a-GaZnO (Ga:Zn = 2:1), O atom (bonded to 1 Ga and 2 Zn; 3.98 Å from the defect) at interstitial H (charge +1; as a hydroxyl; nearest metals Ga at 2.4 Å, Zn at 2.5 Å, Ga at 2.5 Å, Ga at 2.6 Å and Zn at 3.3 Å) by LAK on r2SCAN geometries (remark: such values missed their lab check; a learned potential made the glass) -> ¹⁷O quadrupole coupling constant (C_Q) 5.26 MHz
zinc-blende gallium phosphide in F-43m, No. 216, Hg incorporated on the Ga sublattice, overall spin moment 1 μB when the defect charge is 0, 0 μB when it is -1 by DD-r2SCAN (remark: depends on the cell's size; from an extrapolated curve; such barriers missed their lab check, and real ones can be far lower) -> classical hole capture barrier at charge -1 from the configuration coordinate diagram 0.21 eV
Cd adatom on a free-standing 1T-TiS2 monolayer with a nearest-neighbour S divacancy across the layer, one vacancy in the top and one in the bottom face by r2SCAN+rVV10 (remark: not checked against measurements; the empty opening is metastable; assumes that the spin changes freely) -> out-of-plane migration barrier through the layer from the landing site 1.85 eV
N vacancy with added Cl near the Al2SiO5/GaN(0001) interface, interface 1 (Al2SiO5 on Ga-polar GaN(0001)), 1.5 Å into the GaN by DFT-HSE06 (remark: one site in one model) -> net magnetic moment (spin only) in charge state +2 0.00 μ_B, nearest-neighbor distance of the Cl atom, to Ga, charge state +2 2.315 Å, IAO charge of the Cl atom, charge state +2 0.02 e
gaseous SiF3(hmds)⁻, doublet, anion of: (bis(trimethylsilyl)amino)trifluorosilane by ωB97X-D3(BJ) (remark: the ion is at best metastable) -> energy of zero-point vibrations 6.492 eV
a (001) superlattice of anatase TiO2 and GeO2, 2 and 1 cation planes in turn, stress-free, space group C2/c by DFT-PBEsol (remark: not checked against measurements) -> minimum Γ-point optical phonon wavenumber (36-atom cell, without LO/TO splitting) 50 cm⁻¹, highest optic-mode wavenumber at the Brillouin-zone centre (cell of 36 atoms, LO–TO splitting omitted) 810 cm⁻¹
bare (0001) surface of α-Al2O3, surface Al atom (bonded to 5 O; 1.5 Å below the adsorbate-free surface's top heavy atom) beside the adsorbed product of the step BCl3 → BCl2* + Cl*, at a coverage of 0.73/nm² by HSE06 ΔSCF on r2SCAN+rVV10 geometries (remark: its lab check passed, but had no case like this; the product may have lower forms) -> Al 2p3/2 chemical shift referenced to the substrate's own Al 2p3/2 line 0.14 eV
low quartz (silica), vacancy on the Si sublattice adjacent to Zr incorporated on the Si sublattice, overall spin moment 1 μB when the defect charge is +1, 0 μB when it is 0 by HISS (remark: such values missed their lab check) -> photoluminescence linewidth at 0 K for recombination of a conduction-band electron with the defect in charge state +1 0.67 eV
the reaction PtCl2(CO)2* → PtCl2(CO)* + CO* on Si-terminated PtSi(011) (axes b < a < c) precovered with 2.5 H per nm², 1.58 nm² cell by harmonic transition-state theory on RPBE//rev-vdW-DF2 (remark: a lower path, on which other bonds change too, may exist; any barrier to entering the layer is left out; may be too fast, as any rise to the separated fragments isn't counted) -> log10 of the unblocked reaction probability per gas-surface encounter at 300 °C (no blocking by the layer) -4.5
gaseous Ti(C5Me5)H3⁻, doublet, anion of: trihydrido(pentamethylcyclopentadienyl)titanium by ωB97X-D3(BJ) -> spin population (Hirshfeld) of each terminal hydrogen attached to the central titanium 0.01
gaseous Y(CH3)Cp2 by ωB97X-D3(BJ) -> dipole moment 1.69 D
Si dangling bond (Si_3≡Si•) with added Cl near the Si2N2O/Si(001) interface, d_int = 1.0 Å (in Si, from interface #2) by DFT-HSE06 (remark: one site in one model; the site was built around H, so may be tight; a lower structure may be missing; not checked against measurements) -> energy released on binding a free Cl atom, with the defect in charge state 0 both before and after 2.57 eV, energy gained on binding a free chlorine atom when the Fermi level lies at the valence band maximum of silicon 2.57 eV, energy gained on binding a free chlorine atom when the Fermi level lies at silicon mid-gap 2.57 eV, dissociation energy to release a free Cl atom with the Fermi level at the CBM of Si (positive if bound) 2.37 eV
the reactant complex of the gas-phase protolysis RhF6 + CH3C(O)OH → Rh(CH3C(O)O)F5 + HF, quartet by ωB97M-V//ωB97X-D3(BJ) (remark: not checked against measurements) -> relative enthalpy at 298 K (vs. separated reactants) -130.3 kJ mol⁻¹
CoCp(CO)2 adsorbed on fluorinated rutile TiO2(110), with 5.2 terminal F and 5.2 bridging F per nm², 0.87 intact molecules per nm² by r2SCAN+rVV10 (remark: the gap nearly closes, so it's sensitive to the cell and method; the surface is metastable, as it has a lower form) -> distortion energy of the surface on adsorption 0.73 eV, E(adsorbate in adsorbed geometry) − E(relaxed free adsorbate) 0.54 eV, interaction energy of the deformed adsorbate and surface -2.43 eV, nonlocal dispersion contribution to the adsorption energy -0.45 eV
the reaction HCOOH* → HCO* + OH* on Ru(10-15) precovered with 1.8 (Cp) per nm², 1.69 nm² cell by r2SCAN+rVV10//rev-vdW-DF2 (remark: the same calculation in rev-vdW-DF2 missed its lab check on clean surfaces' barriers) -> intrinsic activation energy of the surface step, from the adsorbed reactant 0.44 eV, activation energy of the reverse reaction from the separately adsorbed products 1.76 eV
gaseous Ru(allyl)Br(CO)2, name: (allyl)bromodicarbonylruthenium by G0W0@ωB97X-D3(BJ)//ωB97X-D3(BJ) (remark: not checked against measurements) -> negative of the energy of occupied level 7 relative to vacuum, counted from the highest, degenerate levels grouped 11.0 eV, negative of the energy of occupied level 8 relative to vacuum, counted from the highest, degenerate levels grouped 12.3 eV, negative of the energy of occupied level 9 relative to vacuum, counted from the highest, degenerate levels grouped 14.2 eV, negative of the energy of occupied level 10 relative to vacuum, counted from the highest, degenerate levels grouped 15.5 eV, negative of the energy of occupied level 11 relative to vacuum, counted from the highest, degenerate levels grouped 16.1 eV, negative of the energy of occupied level 12 relative to vacuum, counted from the highest, degenerate levels grouped 16.3 eV
free-standing (011) slab of antipolar orthorhombic (Pbca) Hf0.5Zr0.5O2 with 3 cation layers, pristine surface, alternating planes of hafnium and zirconium, indexed using lattice parameters 10.0, 5.2 and 5.1 Å by r2SCAN on r2SCAN+rVV10 geometries (remark: not checked against measurements; the film left that phase as it relaxed, and what it became depends on the search) -> abs. face-to-face vacuum-level offset 0.02 eV
cubic Zr-Al compound Zr3Al in Pm-3m, No. 221, random distribution of Al on the Zr sublattice, c = 5.8/100 per lattice site, or 8% relative to Zr sites only by DFT-PBEsol -> density of states at the Fermi level 0.75 states/(eV atom)
tetragonal germanium dioxide, W incorporated on the Ge sublattice, defect charge +1, spin magnetic moment 1 μB by DFT-r2SCAN -> d_W–O (2 nearest O) 1.93 Å, W–O bond-stretching stiffness for each of the 2 O atoms closest to W 10.1 eV/Å², distance from W to each of its 3rd to 6th closest O neighbors 1.95 Å, W–O stretching force constant for the 3rd to 6th nearest O atoms 12.4 eV/Å²
reaction ScCp2Cl* → Sc(cyclo[CCHCHCHCH])CpCl* + H* on Al/Sc-terminated Al3Sc(111) precovered with 6.9 Cl per nm², in-plane cell area 2.03 nm² by optB88-vdW//rev-vdW-DF2 (remark: the same calculation in rev-vdW-DF2 missed its lab check on clean surfaces' barriers; an adsorbed state may be short-lived) -> intrinsic activation energy of the surface step, from the adsorbed reactant 1.24 eV
InAlP2 in P-4m2, Ta on In's site by DFT-r2SCAN -> Ta–P nearest-neighbour bond length for charge +2 2.42 Å, off-center displacement of Ta (charge state +2) 0.02 Å, Ta–P nearest-neighbour bond length for charge +1 2.45 Å, off-center displacement of Ta (charge state +1) 0.01 Å, Ta–P nearest-neighbour bond length for charge 0 2.46 Å, off-center displacement of Ta (charge state 0) 0.01 Å
a 2-atom Rh cluster on bare monoclinic WO3(001), lowest form found, unreacted with the surface by r2SCAN+rVV10 (remark: this method missed its lab check) -> energy per atom to break the cluster up completely into isolated adatoms on the surface -0.17 eV, E_detach (one atom to an isolated adatom) -0.34 eV, per-atom energy with the bulk metal as zero 2.47 eV, cluster binding energy per atom with respect to atoms in vacuum (> 0 if bound) 3.32 eV
ZnO in P63mc, Hg on Zn's site at the threading screw (c-type) dislocation, Burgers vector [0001], line along [0001], lowest core structure found, one defect per 10.4 Å of line by dielectric-dependent r2SCAN hybrid on r2SCAN geometries (remark: the same calculation in r2SCAN missed its lab check in Si) -> defect–dislocation interaction energy at defect charge q = 0, with attraction counted as positive 1.30 eV
a-GaZnO (Ga:Zn = 1:5), H atom (neighbours Zn at 1.61 Å (which has 3 O), Ga at 1.72 Å (4 O); nearest O at 2.46 and 2.59 Å) at interstitial H (charge -1; as H on metal; nearest metals Zn at 1.6 Å, Ga at 1.7 Å, Ga at 3.1 Å, Zn at 3.2 Å and Zn at 3.4 Å) by DFT-r2SCAN (remark: such values missed their lab check, which had only other elements; a learned potential made the glass; usually not the lowest form at this charge) -> C_Q (e²qQ/h) of ²H 0.079 MHz, asymmetry parameter η of the electric field gradient tensor 0.26